We ran r2SCAN+rVV10 with HSE06 band edges on AgBr(100) [Fm-3m] on top of IrP3(100) [Im-3] and found that its valence band discontinuity ΔEv (positive if higher in AgBr) is -1.68 eV and its conduction band discontinuity ΔEc (positive if higher in AgBr) is -0.434 eV.

When the Cu2ZnSiTe4(001) [I-42m]/AlSb(100) [F-43m] interface, coincidence cell 2 is calculated with r2SCAN+rVV10, the interface separation energy is 1.21 J/m2, the shortest interfacial contact distance is 2.52 Å and the interface dipole Δ is -1.03 eV.